Computed values

PET-OMat-S (machine-learned potential) gives cubic Cs2TlMnF6 (space group No. 225) an atomic volume of 20.4 Å^3/atom. PBE+D3(BJ) gives trigonal hafnium ditelluride (space group No. 164) ((0001) biaxial strain, ε = +3.6%) an a-axis lattice constant of 4.023 Å, a unit-cell parameter c of 6.449 Å, a density of 7.967 g cm⁻³, a mean distance to the closest neighbouring atom of 2.895 Å, a smallest first-neighbour distance of hafnium of 2.895 Å and a distance from Hf to its farthest first-shell neighbor of 2.895 Å. In experiments on unstrained HfTe2 (octahedral, P-3m1), a = 3.949, c = 6.651 Å (metal-rich sample). rev-vdW-DF2 predicts that tetragonal SnZnO2 (space group No. 129) has an a-axis lattice constant of 3.886 Å, a unit-cell parameter c of 8.007 Å, a density of 5.936 g cm⁻³ and a mean distance to the closest neighbouring atom of 2.079 Å. DFT (PBEsol) gives ZrTi3N4 (space group I4/mmm) a ΔEf of -1.89 eV atom⁻¹. DFT (PBE) gives trigonal AuAg2Sn (space group No. 156) a ⟨vF⟩ of 10.76 10⁵ m/s, a directionally averaged bare plasma frequency of 8.110 eV, an intraband plasma energy for polarisation parallel to the basal plane of 8.531 eV, a free-carrier plasma energy in the c direction of 7.194 eV, a ρ × λ (directional average) of 9.592 10⁻¹⁶ Ω m² and a ρλ perpendicular to the c-axis of 8.537 10⁻¹⁶ Ω m². MACE-MPA-0 (machine-learned potential) predicts that La4Zr3O12 (space group R-3) has an elastic constant C44 of 70.80 GPa. DFT (PBEsol) gives hexagonal CuMgO2 (space group No. 187) a density of 4.603 g cm⁻³, a mean distance to the closest neighbouring atom of 2.016 Å, an a-axis lattice constant of 3.492 Å, a unit-cell parameter c of 4.094 Å and a Mg-site bond length averaged over the 4 nearest neighbours of 2.024 Å. rSCAN gives Cd2SeTe (space group P-4m2) (remark: doubtful: it includes the strain energy of another functional's geometry) a ΔEf of -0.64 eV atom⁻¹. DFT (PBEsol) predicts that a sheet of GeSb2SeTe3 (+3.6% uniaxial strain in its plane, at right angles to a shortest lattice vector) (remark: doubtful) has an EA of 5.36 eV. DFT (PBEsol) gives YGaAlN3 (space group P3m1) a lowest zone-centre optic mode frequency (negative when imaginary) of 63.32 cm-1 and an orientationally averaged electronic relative permittivity εr,∞ of 6.619. DFT (PBEsol) predicts that tetragonal TlNaCl2 (space group No. 123) has an orientationally averaged effective hole mass (harmonic average) of 0.949 m0. DFT (PBEsol) predicts that orthorhombic WHf3O8 (space group No. 65) (constrained to the WTi3O8 lattice) has a mean distance to the closest neighbouring atom of 1.944 Å and a Hf-site bond length averaged over the 6 nearest neighbours of 1.991 Å. PBE+D3 gives tetragonal tricadmium silicate (space group No. 129) ((001) biaxial strain, ε = +1%) a me* of 0.24 m0. DFT-LDA gives tetragonal Ga4NSb3 (space group No. 115) a density of states N(E) averaged over approximately EF ± 0.2 eV of 0.212 states/eV per atom. PET-MAD-S 1.6 (machine-learned potential) gives tetragonal Sn3Se2Te (space group No. 139) ((100) biaxial strain, ε = +2%) an atomic volume of 29.9 Å^3/atom. PBE+D3(BJ) predicts that tetragonal LiCuBr2 (space group No. 115) ((001) biaxial strain, ε = +1.5%) has a (001) out-of-plane strain of -2.745 %. DFT (PBEsol) gives tetragonal bismuth tetroxide (space group No. 136) a density of states N(E) averaged over approximately EF ± 0.2 eV of 0.375 states/eV per atom. optB86b-vdW predicts that tetragonal Ti3Hf2C2N3 (space group No. 139) ((001) biaxial strain, ε = +0.8%) has a density of states N(E) averaged over approximately EF ± 0.2 eV of 0.366 states/eV per atom, a ΔE vs. the undeformed cell of 2.300 meV/atom and an average in-plane stress (tensile positive) of 4.633 GPa. DFT (PBEsol) predicts that tetragonal WRhCo2 (space group No. 123) has a calculated bandgap of 0.00 eV. DFT-LDA gives Heusler Ni2CuSn a density of states N(E) averaged over approximately EF ± 0.2 eV of 0.510 states/eV per atom and a ⟨vF⟩ of 6.537 10⁵ m/s. r2SCAN meta-GGA gives orthorhombic InGa2As3 (space group No. 44) ((010) biaxial strain, ε = +1%) (remark: without LO-TO splitting) a highest phonon wavenumber at q = 0 (without LO–TO splitting) of 257 cm-1. DFT (PBE) gives rhombohedral Co3InSi6 (space group No. 166) an a-axis lattice constant of 3.805 Å and a unit-cell parameter c of 34.23 Å. SevenNet-l3i5 (machine-learned potential) predicts that monoclinic Al5Co2MnPtNi (space group No. 6) (remark: without LO-TO splitting) has a highest phonon wavenumber at q = 0 (without LO–TO splitting) of 372 cm-1. rSCAN predicts that orthorhombic Au4AgIn2Sn (space group No. 25) (-2.25% [100] uniaxial strain) has a density of states N(E) averaged over approximately EF ± 0.2 eV of 0.315 states/eV per atom. RPBE+U gives orthorhombic manganese selenate (space group No. 63) (AFM, alternating (001) planes) a magnetic moment per atom of 0.00 μ_B/atom. DFT (PBEsol) predicts that trigonal TiSiC2 (space group No. 156) (ordered, space group P3m1, 12% unlike pairs) (remark: doubtful: it includes the strain energy of another functional's geometry) has a total energy minus that of the P3m1 configuration in which 25% of pairs are unlike of -29.61 meV/atom. MS2 gives 2H-lead diiodide a calculated lowest direct band-gap energy E_dir of 2.407 eV. Experimentally, it has a band gap of 2.57 eV (hexagonal). MACE-MPA-0 (machine-learned potential) predicts that trigonal Li2Ca2Mg2O5 (space group No. 164) has an elastic constant C44 of 86.00 GPa. DFT (PBEsol) gives monoclinic lithium cuprate (space group No. 15) (uniaxial ε_[100] = -1.5%, ε⊥ = 0) a density of states N(E) averaged over approximately EF ± 0.2 eV of 0.675 states/eV per atom, a ΔE vs. the undeformed cell of 0.952 meV/atom and an applied uniaxial stress (σ > 0 for tension) of -2.136 GPa. DFT (PBEsol) gives hexagonal HfAl (space group No. 187) a density of states N(E) averaged over approximately EF ± 0.2 eV of 1.092 states/eV per atom and a ⟨vF⟩ of 3.743 10⁵ m/s. r2SCAN meta-GGA gives monoclinic Cu4In3AlO8 (space group No. 10) (under an applied pressure of 6 GPa) an a-axis lattice constant of 5.471 Å, a cell length b of 3.124 Å, a unit-cell parameter c of 11.62 Å, a density of 6.374 g cm⁻³, a mean distance to the closest neighbouring atom of 1.888 Å and a smallest first-neighbour distance of oxygen of 1.823 Å. DFT-LDA predicts that trigonal WMoSe2Te2 (space group No. 156) has an orientationally averaged effective hole mass (harmonic average) of 1.045 m0.